Within r2SCAN, tetragonal Au2SiTe4 (space group I-42m) is found to have an average volume per atom of 30.3 Å^3/atom.
Within PET-OMat-S (machine-learned potential), Ti3Mo2Pt (space group P4/mmm) is found to have an average volume per atom of 15.8 Å^3/atom.